Formula; Space group; System; Method; Remark; Defect formation energy [eV]
SnSi₄C₃Ge₂; P3m1; neutral V_Ge (4-fold site), 30-atom cell, from the pure elements; RPBE+D3; doubtful: it includes the strain energy of another functional's geometry; -0.3
trigonal Te; -; neutral Teᵢ, 27-atom cell, from the pure elements; SevenNet-l3i5+D3(BJ) (machine-learned potential); doubtful: it relaxed to a cell whose proportions differ from the given one's by over 8%; 1.6